Crystal & Space group & Case & Method & Result \\
\hline
Ba2InO3Br & P4/nmm & (100) surface, 6.4 Å film & DFT (PBEsol) & electron affinity (EA) 3.15 eV \\
LaPdGeN & P4/nmm & - & PET-MAD-S 1.6 (machine-learned potential) & c44 63.20 GPa; polycrystalline Poisson's ratio ν (Hill average) 0.323; polycrystalline longitudinal sound velocity 4.747 km s⁻¹; polycrystalline transverse sound velocity 2.428 km s⁻¹; elastic Debye temperature θD 312.3 K \\